{"compound": "HfIn2Ga", "space_group": "I-4m2", "system": "on the lattice of HfIn2Al", "method": "r2SCAN+SOC", "density of states within about 0.2 eV of the Fermi energy [states/eV per atom]": 0.308, "mean Fermi speed [10⁵ m/s]": 7.364}
{"compound": "ZrTi2Te6", "space_group": "P-31m", "method": "rev-vdW-DF2", "density of states within about 0.2 eV of the Fermi energy [states/eV per atom]": 0.468}
{"compound": "CuO", "space_group": "P42/mmc", "system": "+4.5% biaxial strain in the (100) plane, other dimensions held", "method": "PBEsol", "density of states within about 0.2 eV of the Fermi energy [states/eV per atom]": 0.580, "mean Fermi speed [10⁵ m/s]": 2.826, "strain energy per atom [meV/atom]": 52.16, "⟨σ∥⟩ (tension positive) [GPa]": 15.60}
{"compound": "SrNiAuCd", "space_group": "R3m", "system": "on the lattice of SrNiAuZn", "method": "HSE12", "density of states within about 0.2 eV of the Fermi energy [states/eV per atom]": 0.295, "mean Fermi speed [10⁵ m/s]": 7.865}
{"compound": "ordered Zr0.5Ti0.5Ir3", "space_group": "P4/mmm", "method": "HSE06", "density of states within about 0.2 eV of the Fermi energy [states/eV per atom]": 0.523}
{"compound": "H-phase Ti2AlN", "system": "+3.38% shear strain between [0001] and [11-20]", "method": "SCAN+rVV10", "density of states within about 0.2 eV of the Fermi energy [states/eV per atom]": 0.433, "strain energy per atom [meV/atom]": 5.853, "τ_shear [GPa]": 4.736}
{"compound": "Ti3NbAl4", "space_group": "C2", "method": "HSE06", "remark": "doubtful: the average over energy may be far from the value at the Fermi level itself, and can even change the other way", "density of states within about 0.2 eV of the Fermi energy [states/eV per atom]": 0.527}
{"compound": "Ni2Pt2Al", "space_group": "C2/m", "method": "r2SCAN", "density of states within about 0.2 eV of the Fermi energy [states/eV per atom]": 1.116, "Voigt–Reuss–Hill shear modulus [GPa]": 68.64, "VRH Young's modulus [GPa]": 186.8, "Poisson's ratio (Voigt–Reuss–Hill average)": 0.361, "longitudinal wave speed cL in a polycrystal [km/s]": 4.807, "polycrystalline transverse sound velocity [km/s]": 2.242}
{"compound": "ordered Ga1.5Al0.5NP", "space_group": "P3m1", "method": "PBEsol", "density of states within about 0.2 eV of the Fermi energy [states/eV per atom]": 0.091, "Voigt–Reuss–Hill shear modulus [GPa]": 53.72, "VRH Young's modulus [GPa]": 138.8, "C11 [GPa]": 171.8, "C12 [GPa]": 80.30, "C13 [GPa]": 61.84}
{"compound": "CoGe2", "space_group": "I4/mcm", "method": "r2SCAN", "density of states within about 0.2 eV of the Fermi energy [states/eV per atom]": 0.395, "polarization-averaged intraband plasma energy [eV]": 4.931, "in-plane Drude plasma frequency [eV]": 5.287, "bare c-axis plasma frequency ωp,c [eV]": 4.127, "orientation-averaged ρλ product [10⁻¹⁶ Ω m²]": 12.45, "(ρλ)_ab [10⁻¹⁶ Ω m²]": 11.05}
{"compound": "CuScSn", "space_group": "P63mc", "method": "r2SCAN-L", "density of states within about 0.2 eV of the Fermi energy [states/eV per atom]": 0.186}
{"compound": "Al2BiAsTe4", "space_group": "P2/m", "method": "MS2", "density of states within about 0.2 eV of the Fermi energy [states/eV per atom]": 0.442}
{"compound": "InGeTe2", "space_group": "R-3m", "system": "+1.5% biaxial strain in the (0001) plane", "method": "LDA", "density of states within about 0.2 eV of the Fermi energy [states/eV per atom]": 0.432, "mean Fermi speed [10⁵ m/s]": 7.478}
{"compound": "Y3ZnCu2", "space_group": "P4/mmm", "method": "LDA (VWN)", "density of states within about 0.2 eV of the Fermi energy [states/eV per atom]": 0.726}
{"compound": "Sc6O", "space_group": "P-31m", "system": "at 1 GPa", "method": "optB88-vdW", "density of states within about 0.2 eV of the Fermi energy [states/eV per atom]": 1.481}
{"compound": "Hf2MoSiC4", "space_group": "P3m1", "system": "+2.25% uniaxial strain along [1-100]", "method": "AM05", "density of states within about 0.2 eV of the Fermi energy [states/eV per atom]": 0.291, "σ (uniaxial, tension positive) [GPa]": 4.142}